DFT results

Task: estimate the r2SCAN result for S_{O} in cubic In2O3 (spin-polarized, total moment 0 μB at charge state +2 and 1 μB at charge state +1) (remark: one charge is never the lowest (negative U); the host also self-traps holes; from an extrapolated curve; such barriers missed their lab check, and real ones can be far lower).
Answer: activation barrier for capture of a hole at charge +1, Marcus model 0.08 eV